Simulation summary

We ran r²SCAN+rVV10 on an α-In2Se3-type monolayer of In2S3 (at -2% biaxial strain, uniform polarization reversal at fixed lattice, starting with the fourfold metal below and sixfold above, s is the path length over all atoms) (remark: not checked against measurements) and found that its energy relative to the start at s = 5.31 Å is 0 meV per 5-atom cell.